Computed values

When CdSnSSe (P4/mmm) is calculated with MS2, the average DOS within approximately ±0.2 eV of the Fermi level is 0.172 states/eV per atom and the average band velocity magnitude at EF is 7.149 10⁵ m/s. When tetragonal Ca4ZnBi (P4mm) is calculated with GGA-PBE (remark: doubtful), the average DOS within approximately ±0.2 eV of the Fermi level is 0.551 states/eV per atom.